Computed values

amorphous oxide of In and Ga in the atomic ratio 3:1, O atom (bonded to 3 In and 1 Ga at 1.98 to 2.29 Å), pristine structure from quench run 3
functional: LAK on r2SCAN geometries
remark: such values missed their lab check; a learned potential made the glass
quadrupole coupling C_Q of ¹⁷O: -1.97 MHz

3-layer stack of α-In2Se3 (fourfold side down) in AbBcA CbBaC AbBcA stacking, anion positions in capital letters, lowest atomic plane first
functional: optB86b-vdW
remark: not checked against measurements
lattice constant (fixed at the lone layer's): 4.047 Å

gaseous RuBr⁻, quintet, anion of: ruthenium monobromide
functional: B2GP-PLYP-D3(BJ)//ωB97X-D3(BJ)
remark: the triplet is spin-contaminated, so the true gap may differ much
electronic energy of the triplet relative to the quintet: 0.37 eV

non-crystalline In–Ga–Zn oxide with [In]:[Ga]:[Zn] = 3:1:1, Ga atom (with a share of the trapped electrons; neighbours O at 1.78, 1.92 and 2.02 Å; nearest metal Ga at 2.34 Å; 3.4 Å from the defect) at interstitial H (charge -1; as a hydroxyl; nearest metals Ga at 2.5 Å, In at 2.7 Å, In at 3.0 Å, In at 3.0 Å and In at 3.3 Å)
functional: DFT-r2SCAN
remark: not checked against measurements; a learned potential made the glass; it may ionize in a larger cell; metals trap two of the electrons, and in HSE06 such forms are almost never as stable as charge +1; includes a lasting rearrangement of the glass; without the cell's charged background, about 0.2 eV higher per unit of positive charge; with the core hole its sign may differ
initial-state Ga 1s binding-energy shift (relative to its element's mean in the defect-free film): -0.26 eV
initial-state Ga 1s binding-energy shift (relative to the same atom without the defect): -0.78 eV

elemental silicon-I, vacancy–antimony defect pair (V_Si–Sb_Si), charge 0, spin 1/2, about Cs symmetry, nucleus: Si with 3 Si at 2.36 to 2.50 Å, 3.67 Å from the atom with the most spin, mean of 2 alike
functional: DFT-HSE06
remark: the ground state is unsure
net spin on the atom (in its Voronoi cell): 0.020 electrons
net s spin on the atom (in its PAW sphere): 0.001 electrons
net p spin on the atom (in its PAW sphere): 0.002 electrons
net d spin on the atom (in its PAW sphere): 0.002 electrons

a-Si3N4 (4.3 F nm⁻², 4.3 NH nm⁻²), etch step (*N)SiF3 + H(g) → *NH + SiF3(g) (H• breaking the last Si-N back bond, from the N side; once the site has reacted with 2 HF), at a site with one Si that starts bonded to F at 1.57, F at 1.58, F at 1.58 and N at 1.67 Å, whose 1.67 Å bond breaks, 1.16 nm² cell
functional: r2SCAN+rVV10
remark: not checked against measurements; one patch of a glass that a learned potential made; one site of one small amorphous model; the surface is metastable, as it has a lower form
adsorption energy before reaction (negative if bound): -0.10 eV

B4 zinc(II) oxide, nitrogen dopant on an oxygen site (N_O), charge -1, atom: O with 4 Zn at 1.95 to 2.02 Å, 3.2 Å from the defect
functional: HSE06 ΔSCF on r2SCAN geometries
remark: such values missed their lab check
core-level O 1s binding-energy shift (relative to the perfect crystal): -0.58 eV

amorphous In-Zn oxide (In:Zn = 1:1), O atom (bonded to 3 In and 1 Zn; 2.49 Å from the defect) at interstitial H (charge -1; as a hydroxyl; nearest metals Zn at 2.3 Å, In at 2.5 Å, In at 2.6 Å, In at 2.8 Å and In at 2.8 Å)
functional: HSE06 on r2SCAN geometries
remark: such values missed their lab check; a learned potential made the glass; metals trap two of the electrons, and in HSE06 such forms are almost never as stable as charge +1; includes a lasting rearrangement of the glass
quadrupole coupling C_Q of ¹⁷O: -1.58 MHz

dissociation of adsorbed CH3CHCH2 into adsorbed CH3CHCH and H on Rh(211)
functional: optB88-vdW//rev-vdW-DF2
remark: not checked against measurements
reaction energy (each species adsorbed separately): 0.01 eV

metathesis reaction Ga(C2H5)3 + SiH2Cl2 → Ga(C2H5)2Cl + SiH2ClCH2CH3 in the gas phase
functional: transition-state theory with Eckart tunneling on ωB97M-V//ωB97X-D3(BJ)
remark: not checked against measurements
log10 of the rate constant in cm³ molecule⁻¹ s⁻¹ (100 °C, high-pressure limit): -27.5
log10 of the rate constant in cm³ molecule⁻¹ s⁻¹ (200 °C, high-pressure limit): -25.0
log10 of the rate constant in cm³ molecule⁻¹ s⁻¹ (300 °C, high-pressure limit): -23.3
log10 of the rate constant in cm³ molecule⁻¹ s⁻¹ (400 °C, high-pressure limit): -22.1

Al/Cl co-substituted anatase TiO2 with 1 Al on the Ti sublattice and 1 Cl on the O sublattice per 16 f.u., lowest-energy config. found, stress σ = 0, s.g. P1
functional: DFT-PBEsol
remark: not checked against measurements
lowest zone-center optical phonon (48-atom cell, no LO-TO splitting): 65 cm-1
highest zone-center optical phonon (48-atom cell, no LO-TO splitting): 930 cm-1

the gas-phase reaction Ta(nBu)Cl4 → TaHCl4 + C4H8, C4H8: 1-butene
functional: transition-state theory on ωB97M-V//PBE0-D3(BJ)
remark: not checked against measurements; the saddle lies below the separated products
log10 of the high-pressure rate constant in s⁻¹ (200 °C): 3.3
log10 of the high-pressure rate constant in s⁻¹ (300 °C): 5.0
log10 of the high-pressure rate constant in s⁻¹ (400 °C): 6.2

SiC (P63mc), 4H polytype, in shear on (10-10) along [-12-10], other stresses relaxed
functional: DFT-r2SCAN
volume change (at 21% shear strain): -0.3 %
volume change (at 24.5% shear strain): -0.6 %
volume change (at 28% shear strain): -1.0 %
volume change (at 31.5% shear strain): -1.7 %
volume change (at 35% shear strain): -2.6 %

Hf(NH)I on the mixed hafnium/nitrogen-terminated HfN (100) surface
functional: rev-vdW-DF2
remark: the program warned about an electronic state
N-H bond length within the adsorbate: 1.02 Å

pristine AlN(10-10), recoil ejection of N from the surface, kick 50° from the outward normal at a random open azimuth to the N atom, which has 3 N-Al bonds to the surface and is outermost, 0.93 nm² cell at 0 K, one trajectory after a recoil of 10.58 eV
functional: r2SCAN molecular dynamics
gain in potential energy (at 7.17 fs): 3.42 eV
gain in potential energy (at 14.41 fs): 6.35 eV
gain in potential energy (at 24.37 fs): 7.84 eV
gain in potential energy (at 34.81 fs): 8.48 eV
gain in potential energy (at 49.42 fs): 9.08 eV
gain in potential energy (at 66.58 fs): 9.21 eV

antiparallel bilayer of H-MoTe2 sliding from AbA BaB to AbA CbC stacking, anion positions in capital letters, lowest atomic plane first
functional: optB86b-vdW
remark: not checked against measurements
lattice constant (fixed at the lone layer's): 3.518 Å

germanium-I, fluorine–fluorine defect pair (F_i–F_i), at the measured lattice, charge 0, atom: Ge with 2 F at 1.94 to 2.15 Å and 3 Ge at 2.42 to 2.44 Å, 1.9 Å from the defect
functional: PBEsol ΔSCF on r2SCAN geometries
remark: such values missed their lab check; one k-point can split like atoms by about 0.3 eV
core-level Ge 2p binding-energy shift (relative to the perfect crystal): 0.63 eV

SiClF2* → SiF2* + Cl* on the Si-terminated tetragonal WSi2(112) surface
functional: optB88-vdW//rev-vdW-DF2
remark: the same calculation in rev-vdW-DF2 missed its lab check; the saddle has no imaginary mode on a rigid slab; the surface itself rearranges
activation barrier from the adsorbed reactant: 0.27 eV

single MoSe2 sheet placed on a single polar sheet of CuBiP2Se6, 2×2 on 1×1, polar layer lattice-matched by strain and polarized toward MoSe2, contact on its copper side
functional: rev-vdW-DF2
remark: not checked against measurements
interlayer binding energy: 18.56 meV/Å²
interlayer spacing between the facing atomic planes: 3.290 Å
electrostatic potential step (vacuum above minus below): 0.298 V

amorphous oxide of Ga and Zn in the atomic ratio 1:1, O atom (bonded to 2 Ga and 1 Zn; 3.21 Å from the defect) at interstitial H (charge -1; as a hydroxyl; nearest metals Ga at 2.5 Å, Ga at 2.5 Å, Zn at 2.5 Å, Zn at 2.6 Å and Zn at 2.8 Å)
functional: DFT-r2SCAN
remark: such values missed their lab check; a learned potential made the glass; metals trap two of the electrons, and in HSE06 such forms are almost never as stable as charge +1
quadrupole coupling C_Q of ¹⁷O: 5.67 MHz
field-gradient asymmetry η: 0.55

argutite (germanium oxide), hydrogen–gallium defect pair (H_i–Ga_Ge), charge 0, C1 symmetry, atom: the defect's H, with 1 O as neighbours
functional: DFT-r2SCAN
distance H···O (to the nearest acceptor that the O-H faces): 1.95 Å
distance O···O (to the nearest acceptor that the O-H faces): 2.92 Å
angle O-H···O (to the nearest acceptor that the O-H faces): 169 degrees

polar orthorhombic (Pca21) ZrO2 with B on 12.5% of the cation sites and compensating vacancies on 3.12% of the O sites, stress-free, one quasi-random Zr28B4O62 cell, single domain, axis 1 the long one and 3 along the polarization as counted from fluorite
functional: DFT (LDA)
remark: not checked against measurements; the polar phase is strongly distorted
elastic constant C11: 313 GPa
elastic constant C22: 302 GPa
elastic constant C33: 349 GPa
elastic constant C23: 105 GPa
elastic constant C13: 111 GPa
elastic constant C12: 107 GPa

gas-phase reaction Ru(C2H5)Cp(CO)2 + Si(OH)4 → Ru(OSi(OH)3)(C2H5)(CO)2 + CpH, second reactant: a molecular model of a silanol, in a model with no Si-H; surface modeled: silica
functional: transition-state theory with Eckart tunneling on r2SCAN-D4//ωB97X-D3(BJ)
remark: not checked against measurements; another of the model's groups binds in the highest saddle, which may lie too low; part of the path wasn't followed, so the barrier may be higher
log10 of the rate constant in cm³ molecule⁻¹ s⁻¹ (100 °C, high-pressure limit): -29.1
log10 of the rate constant in cm³ molecule⁻¹ s⁻¹ (200 °C, high-pressure limit): -26.5
log10 of the rate constant in cm³ molecule⁻¹ s⁻¹ (300 °C, high-pressure limit): -24.7
log10 of the rate constant in cm³ molecule⁻¹ s⁻¹ (400 °C, high-pressure limit): -23.5

amorphous indium gallium zinc oxide (In:Ga:Zn = 5:1:3 in atomic ratio) with interstitial hydrogen, charge -1, with H bonded to In at 1.83 Å, Zn at 1.87 Å, In at 2.27 Å, and 2.34 Å from the nearest O
functional: DFT-r2SCAN
remark: a learned potential made the glass; this method's wavenumbers just missed their lab check
highest harmonic wavenumber of H: 1420 cm-1
Bader charge of H: -0.44 e

the aqueous half-reaction [SnF3(OH)(H2O)2] + 2 e⁻ ⇌ [SnF3(OH)]²⁻ + 2 H2O
functional: LC-ωPBE-D3(BJ)/SMD//B3LYP-D4 with no outer waters and a literature proton hydration energy
remark: the same calculation in ωB97M-V/SMD missed its lab check; the method's mean absolute error on like measurements is 0.44 V
standard reduction potential vs SHE: -0.44 V

single Ru adatom on a free monolayer of MoS2, with one top S in 16 missing, unreacted with the surface
functional: HSE06+D3(BJ)//r2SCAN+rVV10
remark: the same calculation in r2SCAN+rVV10 missed its lab check
binding energy against the free atom (positive if bound): 4.95 eV

dissociation of adsorbed CH3C(N)NC(CH2)CH2O into adsorbed CH3C(N)NC(CH2)CH2 and O on Cu(111)
functional: harmonic transition-state theory on RPBE//rev-vdW-DF2
log10 of the forward rate constant in s⁻¹ (200 °C): 0.8
log10 of the forward rate constant in s⁻¹ (300 °C): 2.9
log10 of the forward rate constant in s⁻¹ (400 °C): 4.3
log10 of the backward rate constant in s⁻¹ (300 °C, per site at unit coverages): 5.5

reaction RuO(MeCp)* → RuO* + (MeCp)* on Ru(0001)
functional: rev-vdW-DF2
remark: this method puts whole depositions too far uphill
reaction energy (each species adsorbed separately): -0.11 eV

gas-phase fragmentation of the WF anion to F⁻ and neutral W
functional: ωB97M-V//ωB97X-D3(BJ)
remark: not checked against measurements; a ground state's spin is unsure
dissociation energy at 0 K: 3.48 eV

intermediate in the aqueous oxidation of the Si-H bond of Si(OSiH3)2(SiH3)-H (a cluster model of silicon's native oxide) by HO2⁻, 3 further explicit waters, etchant at 1 mol/L, multistep oxidation; at this point: adduct
functional: ωB97M-V/SMD//B3LYP-D4
Si-H Wiberg bond order (bond to the leaving group): 0.84
intrinsic atomic orbital charge on the central Si: 1.23 e
intrinsic atomic orbital charge on the leaving H: -0.23 e

amorphous phase of InGaZnO4 (270 K/ps quench), O atom (bonded to 2 In and 2 Ga; 3.30 Å from the defect) at an O vacancy holding one H (charge -1; as H on metal; the missing O was bonded to 2 In and 1 Zn; nearest metals In at 1.9 Å, In at 2.0 Å, In at 2.6 Å, Ga at 3.2 Å and Ga at 3.3 Å)
functional: DFT-r2SCAN
remark: not checked against measurements; a learned potential made the glass; metals trap two of the electrons, and in HSE06 such forms are almost never as stable as charge +1; includes a lasting rearrangement of the glass; without the cell's charged background, about 0.2 eV higher per unit of positive charge; with the core hole its sign may differ
initial-state O 1s binding-energy shift (relative to its element's mean in the defect-free film): 0.30 eV
initial-state O 1s binding-energy shift (relative to the same atom without the defect): -0.15 eV

monoclinic HfO2(001) sandwiched between TaC(001) electrodes, model's 39 C atoms bonded to six Ta in the electrode in a stack
functional: PBEsol on r2SCAN geometries
remark: atoms' shifts narrowly missed their lab check; one small model of the interface
mean initial-state C 1s binding-energy shift (relative to the mean line inside the electrode): 0.01 eV
lowest initial-state C 1s binding-energy shift (relative to the mean line inside the electrode): -0.09 eV
highest initial-state C 1s binding-energy shift (relative to the mean line inside the electrode): 0.14 eV